{"compound": "Al14Co3Fe4", "space_group": "P4/mnc", "method": "r2SCAN", "formation energy [eV per atom]": -0.29}
{"compound": "Ni2Pt3", "space_group": "P-3m1", "method": "r2SCAN", "formation energy [eV per atom]": -0.12}
{"compound": "Na4NiO3Tl", "space_group": "P4/mmm", "method": "r2SCAN", "formation energy [eV per atom]": -1.14}
{"compound": "Ca2CuMo", "space_group": "P2/m", "method": "r2SCAN", "formation energy [eV per atom]": 0.04}